DFT results

At the DFT-r2SCAN level, NaCuIn2Te4 (space group #82) shows a volume of 34 Å³/atom.
At the derived from AMSET without the carriers' screening of phonons (r²SCAN's bands fitted to HSE06's, with spin-orbit coupling), and from the phonons' Boltzmann equation (r²SCAN+rVV10) level, MgPo (space group P63/mmc) (temperature: 900, bands: hse06, carriers: electrons, doping: 19) shows a peak figure of merit with electrons at 900 K for the lattice scaled from 300 K of 0.73.
According to r²SCAN, for one domain at 0 K, ScGaO3 (space group Pna21) has a size of the longitudinal piezoelectric coefficient d along c of 1.2 pC/N.
According to DFT-r2SCAN, HfTa2Cu (space group #129) has a volume of 17 Å³/atom.
According to r²SCAN+U, a (110)-oriented surface of ZnNiO2 (space group #123) has a surface energy of 1.0 J/m2.
At the strained cells' stresses (r²SCAN) level, Mg2HgZnSb4 (space group P21) (temperature: 600, bands: hse06, carriers: electrons, doping: 19) shows a longitudinal modulus, as AMSET was given it of 72 GPa.
According to isotropic Eliashberg theory in r²SCAN, BeB2 (space group Cmcm) has a superconducting temperature by isotropic Eliashberg theory of 0.0 K.
At the DFT-r2SCAN level, K2NaAu2 (space group #136) shows a volume of 32 Å³/atom.
At the DFT-r2SCAN level, a (10-14)-oriented surface of Zr3N2 (space group #167) shows a surface energy of 2.2 J/m2.
At the DFT-r2SCAN level, a (103)-oriented surface of HfGe2N4 (space group #91) (remark: may be polar) shows a surface energy of 1.6 J/m2.
At the derived from AMSET without the carriers' screening of phonons (r²SCAN's bands fitted to HSE06's, with spin-orbit coupling), and from the phonons' Boltzmann equation (r²SCAN+rVV10) level, CuTeSeBr (space group P21/c) (temperature: 300) shows a peak figure of merit with holes at 600 K for the lattice scaled from 300 K of 0.69.
According to r²SCAN+rVV10, GaS (space group #166) has a density of 3.91 g/cm³, an energy above competing phases of 6 meV/atom and a cohesive energy of 3.82 eV/atom. Experimentally, GaS (hexagonal (lamellar), P63/mmc) has a density of 3.86 g/cm³.
According to HSE06+D3, ordered W0.25Mo0.75S2 (space group #194) (temperature: 300) has a lattice thermal conductivity in its best direction at 300 K by the Boltzmann equation in HSE06 of 72.67 W/(m K), a mean lattice thermal conductivity with one isotope of each element at 300 K by the Boltzmann equation in HSE06 of 57.28 W/(m K), a share of the heat-carrying phonons' scattering that is by four-phonon collisions at 300 K by the Boltzmann equation in HSE06 of 1.3 %, a free path beyond which half of the heat is carried at 300 K by the Boltzmann equation in HSE06 of 197.3 nm, a lattice thermal conductivity along a at 300 K by the Boltzmann equation in HSE06 of 72.67 W/(m K) and a lattice thermal conductivity along b at 300 K by the Boltzmann equation in HSE06 of 72.67 W/(m K).
According to DFT-r2SCAN, RhBe8Ga (space group #166) has a shear modulus of 96 GPa and a Young's modulus of 236 GPa.
According to DFT-r2SCAN, Ba3Ag4Ga4 (space group #71) has a net magnetic moment of 0.0 μB/atom.
According to DD-r²SCANH with spin-orbit coupling, anatase-type ZrO2 has an excess of the least direct gap over the band gap by DD-r2SCANH of 0.22 eV.
According to DFT-HSE06, LiCaAlSb2 (space group #156) has a theoretical least direct gap of 0.69 eV, a theoretical band gap with spin-orbit coupling of 0.47 eV, a density of 4.02 g/cm³ and an energy above competing phases of 49 meV/atom.
According to DFT-HSE06, MgAs2Te4 (space group #166) has a theoretical least direct gap of 1.12 eV.
At the Eliashberg theory (on r²SCAN's linear response, with PBEsol's spin-orbit correction) level, LuSn3 (space group Cmcm) (spin-orbit: if heavy) shows a superconducting temperature by isotropic Eliashberg theory of 0.2 K, a superconducting temperature by anisotropic Eliashberg theory in r2SCAN, with any correction for spin-orbit coupling of 0.2 K, an electron-phonon coupling λ of 0.40, a logarithmic mean energy of the phonons that couple in r2SCAN, with any correction for spin-orbit coupling of 10.9 meV, a Sommerfeld coefficient γ in r2SCAN, with any correction for spin-orbit coupling of 4.67 mJ/(mol K²) and a London penetration depth without defects in r2SCAN, with any correction for spin-orbit coupling of 49 nm.
According to AMSET without the carriers' screening of phonons (r²SCAN's bands fitted to HSE06's, with spin-orbit coupling), BaCuScS3 (space group #63) has a mobility of electrons at 900 K by AMSET of 6 cm²/(V s), a peak power factor with electrons at 900 K by AMSET of 4.7 μW/(cm K²), a Seebeck coefficient with 10¹⁹ electrons per cm³ at 900 K by AMSET of -393 μV/K, a peak figure of merit with electrons at 900 K for an assumed lattice of 0.32, a mobility of electrons at 900 K by AMSET along the second-best axis of 4 cm²/(V s) and a rate at which polar phonons scatter electrons in the pure crystal at 900 K of 414.5 per ps.
At the harmonic phonons in HSE06 (with r²SCAN's Born charges) level, CaPd3O6 (space group Cmmm) shows a lowest optical phonon at Γ (negative if imaginary) by HSE06 of 149 cm⁻¹, a highest phonon at Γ without the LO shift by HSE06 of 693 cm⁻¹, a lowest phonon among the waves that double the cell (negative if imaginary) by HSE06 of 77 cm⁻¹, a most imaginary phonon (negative, or 0 if there is none) by HSE06 of 0 cm⁻¹, a top of the phonon spectrum by HSE06 of 723 cm⁻¹ and a mean phonon frequency by HSE06 of 403 cm⁻¹.
At the r²SCAN+DMFT at 600 K with no U on the anions, paramagnetic, at long wavelengths level, TiTaO4 (space group #109) (double counting: following, bands: r2scan, kelvin: 600, wavelength: 633) shows a long-wave refractive index by DMFT of 2.40.
At the DFT-r2SCAN level, Ge18Si5 (space group #217) shows a theoretical band gap of 1.2 eV.
At the DFT-PBEsol level, FeRh3Ga4 (space group #229) shows a theoretical band gap of 0.0 eV.